Computed values

When a Ga atom (bonded to 4 O; 1.53 Å from the defect) at an O vacancy (charge 0; the missing O was bonded to 3 Ga; nearest metals Ga at 1.5 Å, Ga at 1.6 Å, Ga at 2.6 Å, In at 3.1 Å and Ga at 3.4 Å) in a-In-Ga-O (cation ratio In:Ga = 1:2) is calculated with LAK on r²SCAN geometries (remark: such values missed their lab check; a learned potential made the glass), the C_Q(⁷¹Ga) is -10.9 MHz.
When a Ga atom (bonded to 4 O; to 5 O without the defect; 3.43 Å from the defect) at an O vacancy holding one H (charge -1; as H on metal; the missing O was bonded to 1 In and 2 Ga; nearest metals In at 1.8 Å, Ga at 2.0 Å, Ga at 2.2 Å, Ga at 3.3 Å and Ga at 3.5 Å) in amorphous In-Ga oxide (In:Ga = 1:5) is calculated with r2SCAN (remark: such values missed their lab check; a learned potential made the glass; metals trap two of the electrons, and in HSE06 such forms are almost never as stable as charge +1; the sign means little, as η is near 1), the C_Q(⁷¹Ga) is 14.4 MHz and the EFG tensor asymmetry is 0.94.
We ran r2SCAN on a Ga atom (bonded to 4 O; 2.24 Å from the defect) at interstitial H (charge -1; as H on metal; nearest metals Ga at 1.7 Å, Zn at 1.8 Å, Ga at 2.2 Å, Zn at 3.0 Å and Ga at 3.1 Å) in a-Ga-Zn-O (cation ratio Ga:Zn = 2:1) (remark: such values missed their lab check; a learned potential made the glass; usually not the lowest form at this charge) and found that its C_Q(⁷¹Ga) is -14.1 MHz and its EFG tensor asymmetry is 0.43.
We ran LAK on r²SCAN geometries on a Ga atom (bonded to 4 O; 3.01 Å from the defect) at interstitial H (charge -1; as H on metal; nearest metals Ga at 1.6 Å, Ga at 2.1 Å, Ga at 2.5 Å, Ga at 3.0 Å and Ga at 3.7 Å) in a-Ga-Zn-O (cation ratio Ga:Zn = 5:1) (remark: such values missed their lab check; a learned potential made the glass; usually not the lowest form at this charge; includes a lasting rearrangement of the glass) and found that its C_Q(⁷¹Ga) is 9.6 MHz.
When a Ga atom (bonded to 5 O; 3.25 Å from the defect) at interstitial H (charge -1; as H on metal; nearest metals Ga at 1.5 Å, Ga at 2.5 Å, Ga at 2.8 Å, Ga at 3.0 Å and Ga at 3.2 Å) in amorphous Ga2O3 is calculated with LAK on r²SCAN geometries (remark: such values missed their lab check; a learned potential made the glass; usually not the lowest form at this charge; includes a lasting rearrangement of the glass), the C_Q(⁷¹Ga) is 17.8 MHz.